Calculated properties

According to r²SCAN+D3(BJ)-ATM, moganite (SiO2) (C2/c, #15) (+0.5% (010) biaxial strain) has a strain energy of 0.200 meV/atom and a half-trace of the in-plane stress tensor (compression negative) of 0.512 GPa.

At the r²SCAN level, tetragonal SnAg2MgSe4 (I-42m, #121) (+1% (100) biaxial strain, out-of-plane dimension fixed) shows a strain energy of 1.739 meV/atom and a half-trace of the in-plane stress tensor (compression negative) of 0.993 GPa.

According to PBEsol, rhombohedral K3Rb3TeS2Se3 (R3, #146) (-1.5% [1-100] uniaxial strain) has a strain energy of 0.540 meV/atom and a uniaxial stress (+ tensile, − compressive) of -0.323 GPa.

According to r²SCAN, monoclinic ScO2 (C2/m, #12) (+1.5% [100] uniaxial strain) has a strain energy of 1.832 meV/atom and a uniaxial stress (+ tensile, − compressive) of 3.755 GPa.

At the r²SCAN level, orthorhombic Hg4MgSTe4 (Imm2, #44) (-1% [001] uniaxial strain) shows a strain energy of 0.209 meV/atom and a uniaxial stress (+ tensile, − compressive) of -0.202 GPa.

At the HSE12s+SOC level, orthorhombic SnPb4S3Se2 (Imm2, #44) (-2% (100) biaxial strain) shows a strain energy of 3.708 meV/atom and a half-trace of the in-plane stress tensor (compression negative) of -1.709 GPa.

At the PET-MAD-S 1.6 (machine-learned potential) level, orthorhombic Ga2InAlAs3Sb (Amm2, #38) (+1.5% (001) biaxial strain) shows a strain energy of 3.078 meV/atom and a half-trace of the in-plane stress tensor (compression negative) of 1.265 GPa.

At the PBEsol+D3(BJ) level, tetragonal GeSiC2 (P-4m2, #115) (+1.2% (001) biaxial strain) shows a strain energy of 3.791 meV/atom and a half-trace of the in-plane stress tensor (compression negative) of 4.602 GPa.

According to PBEsol, CsRbLi2I4 (Imm2) (+2% biaxial strain in the (100) plane, other dimensions held) has a strain energy of 2.801 meV/atom and a half-trace of the in-plane stress tensor (compression negative) of 0.539 GPa.

At the PET-OMAD-S (machine-learned potential) level, trigonal Hg2Cd4STe5 (P3m1, #156) (+2% (0001) biaxial strain) shows a strain energy of 5.682 meV/atom and a half-trace of the in-plane stress tensor (compression negative) of 1.387 GPa.

At the r²SCAN level, CsAuF6 (R-3m) (+1% biaxial strain in the (0001) plane) shows a strain energy of 0.440 meV/atom and a half-trace of the in-plane stress tensor (compression negative) of 0.366 GPa.

At the rVV10 level, tetragonal WOCl4 (I4, #79) (+1% (001) biaxial strain, out-of-plane dimension fixed) shows a strain energy of 0.453 meV/atom and a half-trace of the in-plane stress tensor (compression negative) of 0.295 GPa.